Computed values

CsRbSb2S4 (C2), (100) surface, 7.9 Å film | HSEsol | calculated band-gap energy 2.7 eV